Calculated properties

We ran r2SCAN on LaBe₂H₇ (space group #148) and found that its formation energy is -0.30 eV per atom.
When RhVO₄ (space group #2) is calculated with HSE06, the calculated smallest valence-to-conduction band separation at the same k-point is 1.36 eV.
We ran DD-r2SCANH with spin-orbit coupling on PbPdF₄ (space group #140) and found that its minimum direct energy gap less the fundamental gap with the dielectric-dependent hybrid DD-r²SCANH is 0.50 eV.
We ran r2SCAN on β-BaCu₂S₂ and found that its formation energy is -1.11 eV per atom.
We ran r2SCAN on Nb₃Os₅H₂ (space group #65) and found that its G-modulus is 123 GPa and its elastic modulus (E) is 324 GPa.
We ran r2SCAN on HfSi (space group #221) and found that its density is 9.79 g/cm^3, its energy of cohesion is 5.71 eV per atom and its density of states at the Fermi level is 1.19 per eV per atom. Measurements on HfSi (FeB type, Pnma) find a density of 10.27 g/cm³.
When Pd₆Ga₂Ge (space group #189) is calculated with PBE, the magnetic moment per atom is 0.00 Bohr magnetons per atom.
When bcc Nb is calculated with PBE, the formation energy is 0.00 eV per atom.
We ran PBE+U on PbFe2F6 (space group C2/c) and found that its formation energy is -2.61 eV per atom.
We ran r2SCAN+U on CoF₃ (space group #62) and found that its density is 3.91 g/cm^3. Experiment gives CoF3 (hexagonal, R-3c) a density of 3.88 g/cm³.
When Mn₄SnTe₅ (space group #20) is calculated with r2SCAN+rVV10, the maximum magnetic moment on an individual atom is 4.57 Bohr magnetons, the saturation magnetization is 0.22 T and the energy change from FM to the most stable non-FM ordering is -85 meV per magnetic atom.
We ran r2SCAN on MgNiCuIn (space group #216) and found that its average volume per atom is 14.9 Å³ per atom.
We ran r2SCAN+U on CsCr₆O₁₂ (space group #87) and found that its magnetic moment per atom is 0.68 Bohr magnetons per atom.
We ran PBE on RhZrTe (space group #216) and found that its magnetic moment per atom is 0.00 Bohr magnetons per atom.
When Lu₃H₂O₃F (space group #105) is calculated with HSE06, the calculated smallest valence-to-conduction band separation at the same k-point is 5.33 eV.
When Ag₂RuNbO₆ (space group #148) is calculated with r2SCAN, the density is 7.22 g/cm^3, the energy above the convex hull of competing phases is 44 meV/atom, the energy of cohesion is 4.96 eV per atom and the density of states at the Fermi level is 0.10 per eV per atom.